First-principles data

Compound, Space group, Case, Functional, Density of states within about 0.4 eV of the Fermi level [states/eV per atom]
Hf2Ru6C, #225, "neutral Ru vacancy, 36-atom cell", r²SCAN, 0.879